First-principles data

r²SCAN+rVV10 gives layered hexagonal (held flat) GaN with Li on 8.33% of the cation sites and Si on 16.7% of the cation sites (stress-free, one quasi-random Ga36Si8Li4N48 cell) an effective coordination number of N of 3.6 and a d$_{mean}$(N), bond length of 1.912 Å.

r²SCAN + harmonic transition-state theory gives an O vacancy near the interface of amorphous La2O3 on amorphous SiO2 (1.2 Å into the amorphous SiO2 from interface 1, total charge 0, reaction: Si-Si + HF → Si-F + H-Si) (remark: one path at one site in one model; may include a change elsewhere in the stack; the products have a lower arrangement; only H's modes are counted; no tunnelling; not checked against measurements) a ratio of reverse rate constants for H and D, k$_r$(H)/k$_r$(D), at 125 °C of 2.5 and a ratio of reverse rate constants for H and D, k$_r$(H)/k$_r$(D), at 400 °C of 1.8.

r²SCAN + Landauer transport gives F at the Σ13 (510)[001] symmetric tilt grain boundary in bcc W (interstitial, 1.3 solute atoms per nm²) (remark: this method missed its lab check on pure metals' clean boundaries; may not be converged) an impurity-induced excess boundary resistance (resistance × area) of 0.505 fΩ m², a RA of 1.29 fΩ m², an average electron reflection coefficient of 53.2 % and an areal Landauer conductance of 0.4116 ×10¹⁵ S/m².

r²SCAN ΔSCF on r²SCAN+rVV10 geometries gives a Mg atom (bonded to 2 C, and to 2 O of the surface) of intact adsorbed MgCp2 on bare (101) surface of anatase TiO$_2$ (adsorbed at an areal density of 0.86/nm²) (remark: not checked against measurements; partly dissociated, with a bond stretched by over 18%) a core-level shift ΔE$_B$ of Mg 2p3/2 referenced to Mg bonded to 10 C in isolated Cp2Mg molecules of -0.94 eV, an initial-state part of the Mg 2p3/2 shift (relative to Mg bonded to 10 C in gaseous MgCp2) of 0.52 eV and a final-state (screening) part of the Mg 2p3/2 shift (relative to Mg bonded to 10 C in gaseous MgCp2) of -1.46 eV.

transition-state theory on RPBE//r²SCAN+rVV10 gives the reaction GeH4(g) → GeH3* + H* (dissociative adsorption; GeH3 goes to the Ga atom and H to the Sb atom) at two bonded surface atoms (bare Ga and bare Sb) on clean GaSb(110) surface (lateral cell area of 1.58 nm²) (remark: r2SCAN+rVV10 missed its lab check on barriers) a log10 of the gas-surface reaction rate in s⁻¹ per free site at a reactant gas pressure of 1 Torr and 400 °C of -5.3, a log10 of the gas-surface reaction rate in s⁻¹ per free site at a reactant gas pressure of 1 Torr and 550 °C of -3.6 and a log10 of the gas-surface reaction rate in s⁻¹ per free site at a reactant gas pressure of 1 Torr and 700 °C of -2.4.

hybrid DFT (HSE06) predicts that Au$_{i}$ in ZnTe (remark: a lower state may be missing; this method missed its lab check) has a most positive stable charge of 1 e and a lowest stable defect charge state of -1 e.

r²SCAN+rVV10 predicts that a shorted capacitor of polar (Pca21) ZrO2 (001) between Ti-ended TiN(111) electrodes (8 cation planes thick, rock-salt TiN strained to fit the film, abrupt single-domain model, polarization counted from cubic fluorite, with 1 O removed for each outermost cation at its top interface, polarized toward the top interface, planes counted from the interface that the polarization points away from) (remark: not checked against measurements; the film became distorted at an interface) has a N(E$_F$) in cation plane 7 of 0.21 per eV per cation and a N(E$_F$) in cation plane 8 of 0.49 per eV per cation.

ωB97M-V/SMD//B3LYP-D4 predicts that the second transition state in the aqueous cleavage of the Ge-Si bond of Ge(SiH3)3-SiH3 (a cluster model of SiGe) by F⁻ with NH4⁺ (3 further explicit waters, etchant at 1 mol/L, its parts already together, direct path with no adduct; at this point: H transfer) has a net atomic charge of the germanium centre from intrinsic atomic orbitals of 0.34 e and a net atomic charge of the leaving Si from IAO population analysis of 0.01 e.

transition-state theory on RPBE//r²SCAN+rVV10 predicts that the reaction O-H* + ZnMe2 → O-ZnMe* + CH4 (first ligand exchange) on amorphous InGaZnO4 with 6.9 OH per nm² (1.16 nm² cell) (remark: r2SCAN+rVV10 missed its lab check on barriers; one patch of a glass that a learned potential made) has a log10 of the pseudo-first-order rate constant (s⁻¹) for reaction of a free site with the gas at 1 Torr and 100 °C of -9.5, a log10 of the pseudo-first-order rate constant (s⁻¹) for reaction of a free site with the gas at 1 Torr and 200 °C of -7.3, a log10 of the pseudo-first-order rate constant (s⁻¹) for reaction of a free site with the gas at 1 Torr and 300 °C of -5.8 and a log10 of the pseudo-first-order rate constant (s⁻¹) for reaction of a free site with the gas at 1 Torr and 400 °C of -4.8.

HISS predicts that an intact O site in the near-interface region of HfO$_2$ on Si(001) (0.3 Å into the amorphous HfO2 from interface 1, the upper (001) face of Si against HfO2, total charge +1, reaction: H in a bond of the channel → H on the interface's O) (remark: one path at one site in one model; more than one step, with one saddle converged; not checked against measurements) has a forward reaction barrier of 2.08 eV and a reverse activation energy of 1.41 eV.

hybrid DFT (HSE06) gives N on Si's site with added H near the interface of pseudomorphic Si0.75Ge0.25 on Si(001) (within Si$_{0.75}$Ge$_{0.25}$, 0.3 Å from interface no. 1) (remark: one site in one model; one charge is only metastable; the passivant doesn't stay bonded at the defect; this method missed its lab check) a +1/0 trap level above the Si$_{0.75}$Ge$_{0.25}$ valence band edge of -0.27 eV and a 0/-1 trap level above the Si$_{0.75}$Ge$_{0.25}$ valence band edge of 1.20 eV.

PBEsol at r²SCAN's lattice gives the N$_{O}$-Ta$_{Hf}$ complex in o-HfO$_2$ (Pca2$_1$, no. 29) (charge 0, at a 4-fold site of O, C1 symmetry, local vibrational mode: the only one) (remark: its lab check passed, but had no case like this; may lie within the host's longitudinal optical band) a mode frequency (harmonic) of 780 cm-1.